Calculated properties

reaction Ru(acac)3* → Ru(CH3C(O)CHC(CH2)O)(acac)2* + H* on Ru(0001) precovered with 12.6 Si per nm², 1.59 nm² cell, acac: acetylacetonate by harmonic transition-state theory on RPBE//rev-vdW-DF2 (remark: the surface itself rearranges; an adsorbed state may be short-lived; the layer has a lower arrangement that the search missed; the barrier may be far too high, as the path may not begin at the reactant's lowest pose; the layer rearranges into a lower form than its reference; the search may have missed a lower arrangement of the layer; only an estimate, as no saddle converged; may be too fast, as any rise to the separated fragments isn't counted; the reactant is unbound in this method, so this means little) → log10 of the forward rate constant in s⁻¹ (200 °C) -3.2, log10 of the forward rate constant in s⁻¹ (300 °C) -0.7, log10 of the forward rate constant in s⁻¹ (400 °C) 1.0
elementary step CH<sub>3</sub>C(CH<sub>2</sub>)CH<sub>3</sub>* + O* → CH<sub>3</sub>C(CH<sub>2</sub>)CH<sub>2</sub>* + OH* on Mo(111) by harmonic transition-state theory on r2SCAN+rVV10//rev-vdW-DF2 (remark: the same calculation in rev-vdW-DF2 missed its lab check on barriers) → log10 of the forward rate constant in s⁻¹ (200 °C, per site at unit coverages) 5.7, log10 of the forward rate constant in s⁻¹ (300 °C, per site at unit coverages) 6.9, log10 of the forward rate constant in s⁻¹ (400 °C, per site at unit coverages) 7.7, log10 of the backward rate constant in s⁻¹ (300 °C, per site at unit coverages) 7.9
SiH<sub>3</sub>OC(CH<sub>3</sub>)(CHC(CH<sub>3</sub>)(O))* → acac* + SiH<sub>3</sub>* on Rh(211), acac: acetylacetonate by harmonic transition-state theory on r2SCAN+rVV10//rev-vdW-DF2 (remark: the same calculation in rev-vdW-DF2 missed its lab check on barriers; a lower, chelated state may have been missed; the path may rise further; it probably has a faster way to split; only an estimate, as no saddle converged; the slab's lower magnetic state isn't used; further bonds break past the saddle) → log10 of the forward rate constant in s⁻¹ (200 °C) 11.8, log10 of the forward rate constant in s⁻¹ (300 °C) 12.0, log10 of the forward rate constant in s⁻¹ (400 °C) 12.1
Ir(CH<sub>3</sub>C(O)CC(CH<sub>3</sub>)O)(C<sub>2</sub>H<sub>4</sub>)<sub>2</sub>(a) → Ir(C<sub>2</sub>H<sub>4</sub>)<sub>2</sub>(a) + CH<sub>3</sub>C(O)CC(CH<sub>3</sub>)O(a) on iridium (111) by harmonic transition-state theory on rev-vdW-DF2 (remark: this method missed its lab check on barriers; no saddle, as the path falls straight to the products) → log10 of the forward rate constant in s⁻¹ (200 °C) 12.6, log10 of the forward rate constant in s⁻¹ (300 °C) 12.5, log10 of the forward rate constant in s⁻¹ (400 °C) 12.5, log10 of the backward rate constant in s⁻¹ (300 °C, per site at unit coverages) 7.0
SiI<sub>2</sub>CH<sub>3</sub>* → SiICH<sub>3</sub>* + I* on the Si-terminated tetragonal MoSi<sub>2</sub>(112) surface by harmonic transition-state theory on r2SCAN+rVV10//rev-vdW-DF2 (remark: the same calculation in rev-vdW-DF2 missed its lab check on barriers) → log10 of the forward rate constant in s⁻¹ (200 °C) 7.6, log10 of the forward rate constant in s⁻¹ (300 °C) 8.4, log10 of the forward rate constant in s⁻¹ (400 °C) 9.0, log10 of the backward rate constant in s⁻¹ (300 °C, per site at unit coverages) 4.5